At the DD-RSH-CAM level, Ag on Hf's site in monoclinic HfO2 (P21/c) shows an Ag displacement from the ideal lattice site, charge state +1 of 0.64 Å.